Simulation summary

copper (111) after deposition of 9.1 Cl per nm² onto the bare surface, one impact of a neutral 25 eV Ar atom, perpendicular incidence, target point 0.1 Å from the highest Cu, line 1.83 Å from Cl lying 1.6 Å above the top and 1.97 Å from Cl lying 1.6 Å above the top, substrate at 0 K by r2SCAN molecular dynamics (remark: one trajectory, not a mean) → peak recoil kinetic energy of any single Cu atom in the slab 7.75 eV, peak recoil kinetic energy of any single Cl atom in the slab 4.00 eV